First-principles data

1. elementary step H2(ads) + Cl(ads) → HCl(ads) + H(ads) on Ni/Si-terminated NiSi(111) at a precoverage of 6.9 Cl nm⁻², surface cell area 1.16 nm²: r²SCAN+rVV10//rev-vdW-DF2 (remark: not checked against measurements; the layer rearranges into a higher form than its reference, and a lower one may exist) reaction energy for separately adsorbed reactants and products 0.52 eV
2. cubic BN (F-43m) doped with C on 6.25% of the N sites (5.3×10²¹ cm⁻³), neutral dopants arranged periodically, fixed undoped r2SCAN cell, without spin-orbit interaction: TASK on r²SCAN geometries (remark: not checked against measurements) hole–dopant scattering potential (rms matrix element × cell volume) for states 1.23 Å⁻¹ apart and 0.47 eV from the band edge 81 eV Å³
3. Ta_6 on bare CoSi2(111) terminated by a Si-Co-Si trilayer, most favorable adsorption geometry found, cluster unreacted with the surface: RPBE (remark: the same calculation in r2SCAN+rVV10 missed its lab check; a much lower form may have been missed; a larger cell may hold a lower, longer shape; the heaped form may be barely stable, or a saddle) island binding energy per atom with respect to well-separated adatoms (> 0 if bound) -0.70 eV, energy to remove one atom from the cluster as an isolated adatom -0.35 eV, ΔE per atom relative to bulk metal 0.67 eV, average binding energy per atom of the supported cluster, free-atom reference (positive = bound) 6.81 eV
4. gaseous Sb(OH)(OiPr)2⁺, doublet, cation of: hydroxodiisopropoxoantimony: ωB97X-D3(BJ) shortest center-to-ligand Sb-O distance 1.884 Å, longest Sb–O distance from the central atom to a ligand 2.199 Å, θ_min(O–Sb–O) 87 degrees, max. bond angle O-Sb-O 96 degrees
5. β-Si3N4(0001) slab terminated by 6.0 NH2 and 6.0 NH per square nanometer of surface, C atom (in a molecule with no bond to the surface; bonded to 3 H and N; one of 8 alike) of intact adsorbed Hf(NMe2)4, coverage 0.67 × 10¹⁴ cm⁻²: HSE06 ΔSCF on r²SCAN+rVV10 geometries (remark: its lab check passed, but had no case like this) C 1s core-level binding energy (CLBE, from the surface's pre-adsorption vacuum level, aligned to one measured peak) 290.32 eV
6. surface reaction SiH3Cl_ad → SiH2Cl_ad + H_ad on Si-terminated WSi2(112) (tetragonal phase) in the presence of 16.9 coadsorbed F per nm², surface cell area 1.24 nm²: optB88-vdW//rev-vdW-DF2 (remark: the same calculation in rev-vdW-DF2 missed its lab check on clean surfaces' barriers; the surface itself rearranges; the layer has a lower arrangement that the search missed; the barrier may be too high, as the path starts above the reactants' lowest state; the layer rearranges into a higher form than its reference, and a lower one may exist; may include a further rebuilding of the surface) intrinsic activation energy of the surface step, from the adsorbed reactant 2.39 eV
7. Mg substituting for Cu at the coincidence interface of Al-terminated θ-CuAl2(001) with TiN(001), substituting for Cu 2.2 Å from the interface plane, one solute atom per 0.72 nm², matched at 1:4 surface cells, rotated by 0°, TiN strained by 0.3% and 0.3%: r²SCAN (remark: not checked against measurements; an idealized interface, with no sites tried inside the TiN) ΔE_seg from a substitutional site in bulk CuAl2 (negative = attractive) 0.15 eV
8. monoclinic HfO2, substitutional lutetium impurity at the hafnium site next to a substitutional tantalum impurity at the hafnium site, charge -1, spin 1/2, about C1 symmetry, nucleus: Hf with 7 O at 2.06 to 2.25 Å, 3.43 Å from the atom with the most spin: PBEsol on HSE06 geometries local spin population from Voronoi analysis 0.020 electrons
9. Pca21-phase Hf0.5Zr0.5O2 with strontium on 3.12% of its cation sites, 1.56% of its O sites vacant to compensate and a further 3.12% vacant without compensation, relaxed lattice parameters and positions (zero stress), one Zr16Hf15SrO61 SQS, no configurational averaging: r²SCAN+rVV10 (remark: not checked against measurements) bulk modulus K (VRH) 208 GPa, arithmetic mean of the Voigt and Reuss shear moduli 103 GPa
10. post-reaction complex of the gas-phase protolysis Ni(CH2CHCH2)2 + CH3CH2OH → Ni(CH2CHCH2)(CH3CH2O) + CH3CHCH2, calculated as a singlet: ωB97M-V//ωB97X-D3(BJ) (remark: not checked against measurements) 298 K enthalpy referenced to the isolated reactants -15.4 kJ mol⁻¹
11. W(110), with half a layer of O in threefold hollows (2×1), O atom (in C5MoO5; bonded to C; one of 5 alike) of reacted Mo(CO)6 (split into C5MoO5 (on O) and CO (on W)), coverage 0.88 per nm²: r²SCAN+rVV10 (remark: other products may be lower) d(O–C) 1.15 Å, vertical position with respect to the top non-H surface atom prior to adsorption 1.9 Å
12. In-Ga-O in the amorphous phase (In:Ga at. ratio 3:1), O atom (bonded to 1 In and 2 Ga; to 2 In and 2 Ga without the defect; 3.28 Å from the defect) at an O vacancy (charge +2; the missing O was bonded to 2 In and 1 Ga; nearest metals Ga at 2.0 Å, In at 2.5 Å, In at 3.0 Å, In at 3.2 Å and Ga at 3.4 Å): HSE06 on r²SCAN geometries (remark: such values missed their lab check; a learned potential made the glass; includes a lasting rearrangement of the glass) C_Q (e²qQ/h) of ¹⁷O 2.45 MHz
13. amorphous HfO2/amorphous SiO2 heterostructure, O atom (bonded to 3 Hf at 1.92 to 2.13 Å; 3.9 Å from the defect's centre; 3.2 Å into the amorphous HfO2 from the other interface) at an O vacancy (charge +2; 5.5 Å into the amorphous HfO2 from the interface) in a stack: HSE06 ΔSCF (remark: atoms' shifts narrowly missed their lab check; one small model of the interface) O 1s core-level shift with respect to the mean binding energy in the interior of a-HfO2 without the defect 0.35 eV
14. hydroxylated α-quartz SiO2(10-10) with 7.6 vicinal silanols nm⁻², etch step (*O)3SiF + HF(g) + NH3(g) → (*O)2SiF2 + *OH + NH3(g) (HF breaking the Si-O back bond, with NH3 as the proton's relay), 1.31 nm² surface cell: HSE06-D3(BJ)//r²SCAN+rVV10 with a ωB97M-V cluster correction (remark: not checked against measurements; a proton is already shared or passed in the adsorbed state; the reference surface relaxed to a lower form) pre-reaction coadsorption energy of the two molecules (negative values indicate binding) -1.91 eV
15. vanadium silicide VSi2 (P6_222), freestanding 1.9-nm-thick (0001)-oriented thin film, conduction along [10-10] at 300 K, 9 atomic planes thick: r²SCAN (remark: not checked against measurements; magnetic here, unlike the bulk, perhaps spuriously) ballistic conductance per unit width G/W 6.32 G₀/nm, Sharvin conductance per unit area 0.258 ×10¹⁵ S/m², ballistic conductance per area normalized to the bulk value 0.642, CRTA conductivity divided by the bulk value at identical τ 0.705, G↑/(G↑ + G↓) in the ballistic limit (↑ = majority spin) 46 %
16. amorphous indium gallium zinc oxide with an atomic ratio of In:Ga:Zn = 1:4:1, O atom (bonded to 3 In and 1 Ga; 3.23 Å from the defect) at interstitial H (charge -1; as H on metal; nearest metals In at 1.9 Å, Ga at 1.9 Å, Zn at 2.6 Å, Ga at 2.8 Å and Zn at 3.1 Å): HSE06 on r²SCAN geometries (remark: such values missed their lab check; a learned potential made the glass; usually not the lowest form at this charge; includes a lasting rearrangement of the glass) C_Q (e²qQ/h) of ¹⁷O 2.19 MHz